Simulation summary

Formula & Symmetry & System & Theory & DOS within ~0.2 eV of EF [states/eV per atom] \\
\hline
La3Ni4Si2 & C2/m & (010) surface, 4.0 Å film & DFT-r2SCAN & 0.676 \\